Calculated properties

TlAuCl4 (thallium tetrachloroaurate) [#15] by HSE06 under pressure (with r2SCAN+rVV10's cells and pressures) => volume deformation potential aV of the HSE06 gap 3.84 eV, dE_g/d ln V of the lowest direct gap (HSE06) 3.84 eV
Ba3As2S8 [#15] by HSE06, on r2SCAN's cells => volume deformation potential aV of the HSE06 gap 2.89 eV, pressure coefficient of the HSE06 band gap -91.9 meV per GPa